Computed values

optB88-vdW predicts that the (110) surface of LiPF6 (Fm-3m) (12.9 Å film) (remark: doubtful: it includes the strain energy of another functional's geometry) has a surface energy of 0.34 J/m². DFT (LDA) predicts that a nanosheet of Co1 I1 Te1 (P2_1/m) (1-layer-thick film) has an electron affinity of 4.46 eV. DFT-HSE06 gives Ba3CuIn (C2/m) a density of states within about 0.4 eV of the Fermi level of 0.837 states/eV per atom. r²SCAN+rVV10 predicts that Cd1 Pb5 S6 (P-3m1) has a theoretical widest gap near the Fermi level of 0.694 eV and a theoretical gap between filled and empty levels of 0.694 eV. DFT (LDA) predicts that ordered Mg0.5Cd0.25Hg0.25Se (0 1 0) (Cm) (8.6 Å thick film) has an ionization energy of 6.12 eV. r²SCAN+rVV10 gives Al2 Ni1 Ta1 (1 1 0) (P4/mmm) (8.0 Å thick film) a surface energy of 2.26 J/m². SOGGA predicts that ordered InP0.75As0.25 (11-20) (P3m1) (6.3 Å thick film) has a theoretical band gap of 1.20 eV. DFT-HSE06 predicts that ordered PbHgSe0.5S1.5 (P3m1) has an energy of mixing from PbHgS2 and PbHgSe2 in the P3m1 structure of 3.940 meV/atom.